| crystal | space group | theory | result |
|---|---|---|---|
| RbCu2PuBr6 | R-3 | r2SCAN+rVV10 | mean atomic volume 35.1 A^3/atom |
| BaV2O2F8 | P-1 | r2SCAN+rVV10 | magnitude of e²qQ/h at the V site 1.49 MHz; position of the highest-frequency peak in the vanadium NQR spectrum 0.295 MHz; V_zz at the O nucleus -0.88 ×10²¹ V/m²; O quadrupolar asymmetry parameter η_Q 0.40; magnitude of e²qQ/h at the O site 0.542 MHz; position of the highest-frequency peak in the oxygen NQR spectrum 0.158 MHz |
| Ca3Ga4Ge2 | C2/m | r²SCAN | density of states at the Fermi energy 0.24 per eV per atom |
| yttrium bismuth oxide (YBiO4) | I41/a, tetragonal | r²SCAN | average QTAIM charge of Y 2.30 e; average QTAIM charge of Bi 2.54 e; average QTAIM charge of O -1.21 e |
| rubidium protactinium uranium sulfide (Rb3PaU3S8) | R-3m, rhombohedral | r2SCAN+rVV10 | mean atomic volume 30.0 A^3/atom |
| strontium lanthanum silver silicide (SrLaAgSi3) | Fmmm, orthorhombic | r²SCAN | V_zz at the Sr nucleus 0.21 ×10²¹ V/m²; Sr quadrupolar asymmetry parameter η_Q 0.78; magnitude of e²qQ/h at the Sr site 1.52 MHz; position of the highest-frequency peak in the strontium NQR spectrum 0.240 MHz; V_zz at the La nucleus 1.19 ×10²¹ V/m²; La quadrupolar asymmetry parameter η_Q 0.39 |
| intermetallic CaAu2Zn2In | P-3m1, trigonal | r²SCAN | elastic stiffness constant C11 150 GPa; elastic stiffness constant C12 79.2 GPa; elastic stiffness constant C13 46.1 GPa; elastic stiffness constant C33 64.8 GPa; elastic stiffness constant C44 26.9 GPa; elastic stiffness constant C14 5.4 GPa |
| intermetallic La6RhPt5 | C2/m, monoclinic | r²SCAN | average QTAIM charge of La 1.52 e; average QTAIM charge of Rh -1.54 e; average QTAIM charge of Pt -1.52 e |